non-crystalline In-Zn oxide of metal composition In:Zn = 1:3, Zn atom (bonded to 4 O; 2.77 Å from the defect) at an O vacancy holding two H (charge 0; as two H on metals; the missing O was bonded to 2 In and 2 Zn; nearest metals Zn at 1.9 Å, Zn at 2.3 Å, In at 2.4 Å, In at 2.6 Å and Zn at 2.7 Å) by r2SCAN meta-GGA (remark: such values missed their lab check; a learned potential made the glass; includes a lasting rearrangement of the glass) => quadrupole coupling C_Q of ⁶⁷Zn 20.4 MHz, field-gradient asymmetry η 0.37
Ce-doped polar orthorhombic (Pca2_1) HfO$_2$ with Ce on 12.5% of cation sites, the dopants filling adjacent cation planes normal to the polar phase's c axis in turn, unclamped Hf$_{28}$Ce$_4$O$_{64}$ supercell, homogeneous polarization inversion that interconverts the polar and nonpolar layers by DFT (PBEsol) (remark: not checked against measurements; another path to the same state is lower) => switching barrier 70.8 meV per formula unit
non-crystalline In-Zn oxide of metal composition In:Zn = 1:1, O atom (bonded to 2 In and 1 Zn at 1.92 to 2.18 Å), melt-quench model no. 2, without defects by LAK on r2SCAN geometries (remark: such values missed their lab check; a learned potential made the glass) => quadrupole coupling C_Q of ¹⁷O 4.19 MHz
amorphous form of InGaZnO$_4$, O atom (bonded to 2 In and 1 Ga; to 1 In and 2 Ga without the defect; 2.09 Å from the defect) at an O vacancy (charge +2; the missing O was bonded to 1 In and 2 Ga; nearest metals In at 2.1 Å, Ga at 2.6 Å, Ga at 2.7 Å, Ga at 2.8 Å and Zn at 3.0 Å) by r2SCAN meta-GGA (remark: not checked against measurements; a learned potential made the glass; includes a lasting rearrangement of the glass; without the cell's charged background, about 0.2 eV higher per unit of positive charge; with the core hole its sign may differ) => initial-state O 1s binding-energy shift (relative to its element's mean in the defect-free film) 0.04 eV, initial-state O 1s binding-energy shift (relative to the same atom without the defect) -0.38 eV